{"formula": "gas-phase dissociation AlMe2(NEt2) → AlMe2 + NEt2", "xc": "PBE0-D3(BJ)//ωB97X-D3(BJ)", "remark": "not checked against measurements", "bond cleavage energy at 0 K [eV]": 3.80}
{"formula": "reaction TaO(OH)2(g) → TaO(OH)(g) + OH(g)", "xc": "PBE0-D3(BJ)//ωB97X-D3(BJ)", "remark": "not checked against measurements", "bond cleavage energy at 0 K [eV]": 5.49}
{"formula": "symmetric cleavage of gas-phase Al2Cl6 to give AlCl3 + AlCl3", "xc": "ωB97M-V//ωB97X-D3(BJ)", "remark": "not checked against measurements", "bond cleavage energy at 0 K [eV]": 1.34}
{"formula": "gas-phase dissociation ZnMe(SMe) → ZnMe + SMe", "xc": "ωB97M-V//ωB97X-D3(BJ)", "remark": "not checked against measurements", "bond cleavage energy at 0 K [eV]": 3.39}
{"formula": "gas-phase dissociation Te(SiMe3)Cl → TeCl + SiMe3", "xc": "ωB97M-V//ωB97X-D3(BJ)", "remark": "not checked against measurements", "bond cleavage energy at 0 K [eV]": 2.90}
{"formula": "gas-phase dissociation Zn(NMe2)2 → Zn(NMe2) + NMe2", "xc": "r2SCAN-D4//ωB97X-D3(BJ)", "remark": "not checked against measurements", "bond cleavage energy at 0 K [eV]": 2.73}
{"formula": "gas-phase dissociation Cu(OtBu) → Cu + OtBu", "xc": "B2GP-PLYP-D3(BJ)//ωB97X-D3(BJ)", "remark": "not checked against measurements", "bond cleavage energy at 0 K [eV]": 2.71}
{"formula": "gas-phase dissociation SnCl2(OEt) → SnCl2 + OEt", "xc": "PBE0-D3(BJ)//ωB97X-D3(BJ)", "remark": "not checked against measurements; a structure keeps a stray imaginary mode", "bond cleavage energy at 0 K [eV]": 1.24}